We ran r²SCAN on rhombohedral SrIrZnGa [R3m] and found that its density of states within about 0.2 eV of the Fermi energy is 0.522 states/eV per atom, its mean magnitude of the group velocity on the Fermi surface is 4.624 10⁵ m/s, its direction-averaged Drude plasma frequency is 4.332 eV, its basal-plane Drude plasma energy ħω_p is 5.204 eV, its direction-averaged resistivity scaling figure of merit (ρ0λ) is 17.10 10⁻¹⁶ Ω m² and its basal-plane resistivity scaling figure of merit (ρ0λ) is 12.17 10⁻¹⁶ Ω m².